First-principles data

Within r²SCAN, CeAlGeO (#129) is found to have a magnetic moment per atom of 0.24 Bohr magnetons per atom. Within r2SCAN+U, Ce2In5Cl12 (C2/m) is found to have a magnetic moment per atom of 0.00 Bohr magnetons per atom. Within r²SCAN, Nb3Mn8Fe (#156) is found to have a magnetic moment per atom of 0.00 Bohr magnetons per atom. Li3Pa2TiSe6 (#12) was studied in r²SCAN, where its magnetic moment per atom equals 0.00 Bohr magnetons per atom.